Computed values

At the HSE level, Ca2Ag3AuGe2S4Se4 (space group P2) shows an average distance between Au and its 2 nearest neighbours of 2.329 Å and an average distance between Ag and its 2 nearest neighbours of 2.501 Å.